DFT results

Formula & Case & Functional & Remark & Result \\
\hline
dimerized Si(100) (2×1) with a single Br chemisorbed on every dimer atom & one impact of a neutral 25 eV Ar atom, incident along the normal, aimed at a point 0.1 Å from the highest atom, which is Br, on a line that passes 0.10 Å from Br 2.1 Å above the top and 0.70 Å from Si at the top, slab at 0 K, depths below the host's highest atom, negative above it & r²SCAN molecular dynamics & one trajectory, not a mean & distance from the projectile to its nearest atom (at 48.8 fs) 3.45 Å \\
dissociative ionization of gaseous RhH by electron impact to give Rh + H⁺ + 2 e⁻ & - & r²SCAN-D4//ωB97X-D3(BJ) & not checked against measurements; a ground state's spin is unsure; an atom's spin-orbit lowering may be too small & thermochemical threshold energy at 0 K 16.55 eV \\
surface reaction Ti(C₂H₅)Cl₃* → Ti(C₂H₄)Cl₃* + H* on the Al-terminated γ-TiAl(110) surface & - & harmonic transition-state theory on optB88-vdW//rev-vdW-DF2 & the same calculation in rev-vdW-DF2 missed its lab check on barriers; further bonds break past the saddle & log10 of the forward rate constant in s⁻¹ (200 °C) 4.6; log10 of the forward rate constant in s⁻¹ (300 °C) 6.1; log10 of the forward rate constant in s⁻¹ (400 °C) 7.1; log10 of the backward rate constant in s⁻¹ (300 °C, per site at unit coverages) 6.3 \\
an O vacancy with added N near the interface of amorphous Al2O3 on amorphous InGaZnO4 & 2.0 Å into the amorphous Al2O3 from interface 1 & HSE06 & one site in one model; this method missed its lab check & isotropic N-14 hyperfine coupling of the atom with the most spin (charge state 0) 22.4 MHz \\
CH₃C(C)O* on Ni(111) & - & r²SCAN+rVV10//rev-vdW-DF2 & the same calculation in rev-vdW-DF2 missed its lab check & formation energy (against CH4(g), H2O(g) and H2(g)) 3.59 eV \\
[Cr(NH₃)₂(OH)(H₂O)₃]2+ cation in aqueous media & S = 3/2 state in an octahedral environment & B3LYP-D4/C-PCM with no outer waters & - & highest harmonic wavenumber 3805 cm-1 \\
aqueous conversion of [Ta(O2)(OH)4(H2O)]⁻ (pentagonal bipyramidal, singlet, ligand bound by 2 O) to [Ta(O2)(OH)4]⁻ (trigonal prismatic, singlet, ligand bound by 2 O) & balanced by liquid water; ligand, in any protonation state: peroxide & ωB97M-V/SMD//B3LYP-D4 with 12 explicit outer waters and a learned potential's vibrations & not checked against measurements; unsure by about 10 kJ/mol & standard Gibbs energy change at 25 °C 17.0 kJ/mol \\
SiOCH model surface of methylated a-SiO₂ (2.8 Si-CH₃/nm², 1.4 OH/nm²) & reaction CHO2* + H2 → HCOOH + H* at a full inhibitor layer of HCOOH (bound by HCOOH + OH* → CHO2* + H2O; 1.4 per nm²), surface cell area 1.45 nm², p = 10 Pa & transition-state theory on HSE06-D3(BJ)//r²SCAN+rVV10 & r2SCAN+rVV10 missed its lab check on layers' densities and losses; one patch of a glass that a learned potential made; the loss may only thin the layer; the slab may have a lower form & log10 of the net rate per site in s⁻¹, ignoring competing reactions (150 °C) -19.3; log10 of the net rate per site in s⁻¹, ignoring competing reactions (250 °C) -15.2; log10 of the net rate per site in s⁻¹, ignoring competing reactions (350 °C) -12.5; log10 of the net rate per site in s⁻¹, ignoring competing reactions (450 °C) -10.5 \\
gaseous Ga(C8H20N3)H2 (C8H20N3 has SMILES CN(C)CC[N-]CCN(C)C) & from the crystal with space group Pbcn, 4 formula units per primitive cell & rev-vdW-DF2 & - & dipole moment 0.43 D; mean Ga-N bond length 2.178 Å \\
clean Cu(111) & ethanethiol adsorbed, 0.88 nm² of surface per supercell & transition-state theory on optB88-vdW//r²SCAN+rVV10 & not checked against measurements & Arrhenius activation energy of molecular desorption (250 °C) 0.69 eV; log10 of the rate constant of molecular desorption in s⁻¹ (150 °C) 8.1; log10 of the rate constant of molecular desorption in s⁻¹ (250 °C) 9.7; log10 of the rate constant of molecular desorption in s⁻¹ (350 °C) 10.7; log10 of the rate constant of molecular desorption in s⁻¹ (450 °C) 11.5 \\
aqueous reaction of HF with Zr(OH)₃-NHZr(OH)₃ (a model cluster for the oxidised surface of zirconium nitride) that breaks the Zr–N bond & 3 additional explicit water molecules, 1 M etchant, pathway in which the metal first binds the incoming group & ωB97M-V/SMD//B3LYP-D4 & this method missed its lab check; includes the metal's uptake of water; the metal may hold too few waters; forms with a further bridge, which can be much lower, were left out & Gibbs energy of the reactant complex relative to the separated reactants (25 °C) -147.8 kJ/mol; Gibbs energy of the first transition state relative to the separated reactants (Zr-F forms, 25 °C) -124.4 kJ/mol; Gibbs energy of the intermediate relative to the separated reactants (with the bond whole and a new group other than water on the metal, 25 °C) -177.1 kJ/mol; Gibbs energy of the product complex relative to the separated reactants (25 °C) -232.0 kJ/mol \\
gas-phase reaction CH2NH → CH2N + H & - & r²SCAN+rVV10//PBE0-D3(BJ) & - & reaction enthalpy at 298 K 346.9 kJ/mol \\